Task: estimate the HSE result for a (100) slab of Zn₆S₅Se [C2] (film thickness 11.5 Å).
Answer: mean distance to the nearest neighbour 2.314 Å, distance between the film's outermost nuclei 9.922 Å and shortest distance between two atoms 2.266 Å

Q: What does GGA-PBEsol give for a (11-20) slab of Mn₄AlC₂As [P-6m2] (film thickness 7.3 Å)?
A: The work function is 4.51 eV.